DFT results

rev-vdW-DF2 run on Sc substituting for one Si atom in the first atomic plane of the Si-terminated (021) surface of TiSi2 in the C49 structure, cell axes ordered a < c < b (remark: the real surface would probably be partly covered by its own adatoms) finished: height of Sc above the clean surface's top atoms = 0.51 Å, displacement of Sc from the lattice site = 0.74 Å, distance from Sc to the nearest Si = 2.69 Å, distance from Sc to the nearest Ti = 2.87 Å, Bader charge of Sc = 1.07 e, largest displacement of a host atom = 0.25 Å